Simulation summary

Task: estimate the GGA-PBEsol result for monoclinic La₆Te₄SO in C2/m (at 8 GPa).
Answer: mean atomic volume 26 Å³ per atom

Task: estimate the GGA-PBEsol result for tetragonal NaMgBiO₄ in I-4 (at 20 GPa).
Answer: mean atomic volume 11 Å³ per atom